Computed values

We ran r2SCAN on C on N's site next to Si on B's site in BN in F-43m (charge 0) (remark: such values missed their lab check) and found that its initial-state N 1s core-level binding-energy shift relative to the perfect crystal, averaged over 3 atoms 2.1 Å from the defect center is 0.18 eV, its initial-state N 1s core-level binding-energy shift relative to the perfect crystal, averaged over 5 atoms 2.7 Å from the defect center is -0.10 eV and its initial-state N 1s core-level binding-energy shift relative to the perfect crystal, averaged over 3 atoms 3.2 Å from the defect center is -0.26 eV.